lanthanum scandium oxide in P3m1 by PW91 -> hole effective mass (harmonic mean over directions) 1.944 mₑ
HfSeS in P-3m1, +3% biaxial strain in the (0001) plane by LDA (VWN) -> CBM effective mass 0.57 mₑ
Ce₃In in Pm3̄m, +0.75% (110) biaxial strain by DFT (PBEsol) -> mean density of states in a window of roughly ±0.2 eV centred on EF 3.306 states/eV per atom, mean magnitude of the group velocity on the Fermi surface 1.226 10⁵ m/s, spin polarization P close to the Fermi level 35.83 %, maximum spin magnetic moment on a single atom 0.625 μB, energy relative to the unstrained structure 0.588 meV/atom, direction-averaged in-plane stress σip (positive for tension) 0.824 GPa
MgZn₅STe₅ in P3m1, lattice parameters set to CdZn₅STe₅ values by DFT (PBEsol) -> GH 19.97 GPa, VRH Young's modulus 52.64 GPa, single-crystal elastic constant C11 75.91 GPa, single-crystal elastic constant C12 35.63 GPa, single-crystal elastic constant C13 28.64 GPa
PbSnO₂, freestanding sheet, uniaxial ΔL/L0 = +1% along the in-plane direction orthogonal to a shortest lattice vector by WC -> calculated direct gap Eg,dir 2.596 eV
HfGe2SiO8 in C2/m by SCAN (remark: doubtful: it includes the strain energy of another functional's geometry) -> formation energy from the elements -2.57 eV/atom
ordered In₀.₄Ga₀.₆P in R3m by DFT (PBE) -> hole effective mass (harmonic mean over directions) 0.213 mₑ
Ga2AlBAs4 in Pm by DFT (PBE) -> calculated band gap Eg 0.49 eV
ordered W₀.₇₅Mo₀.₂₅S₂ in P6̄m2, external pressure of 6 GPa by PBE+D3(BJ) -> lattice constant a 3.106 Å, c-axis length 23.06 Å, mass density 7.794 g/cm³, avg. NN distance rNN 2.388 Å, minimum distance from S to its nearest neighbors 2.381 Å, first-shell S bond distance (max.) 2.390 Å
Ti₂Fe₄SnC in P4/mmm, external pressure of 2.5 GPa by SevenNet-l3i5 (machine-learned potential) (remark: doubtful: it relaxed to a cell whose proportions differ from the given one's by over 8%) -> min. optical phonon freq. at Γ (imag. as negative) -316.9 1/cm
NaLiTaNbO₆ in R3 by HSE06@PBE -> calculated band gap Eg 5.11 eV
YNdO3 in P3m1, on the lattice of LaNdO3 by DFT (PBE) -> avg. NN distance rNN 2.349 Å, average Y-site bond length (7 nearest neighbors) 2.512 Å
Na2O in Fm-3m, +2.4% uniaxial strain along [111] by DFT (PBE) -> lattice constant a 5.615 Å, mass density 2.327 g/cm³, avg. NN distance rNN 2.416 Å, minimum distance from Na to its nearest neighbors 2.416 Å, first-shell Na bond distance (max.) 2.478 Å, mean lateral strain ε_lat -0.639 %; vs expt.: unstrained Na2O (Fm-3m): density = 2.39 g/cm³ (298 K); unstrained Na2O (fluorite, Fm-3m): a = 5.55 Å (X-ray diffraction)
rocksalt zirconium(III) nitride in Fm3̄m by BLYP (remark: without LO-TO splitting) -> top zone-centre optical mode 447 1/cm
LaBi₂AlO₆ in R3 by DFT (PBE) -> atomic volume 14.8 Å³/atom
CoAl in P213 by DFT (PBE) -> mean density of states in a window of roughly ±0.2 eV centred on EF 0.802 states/eV per atom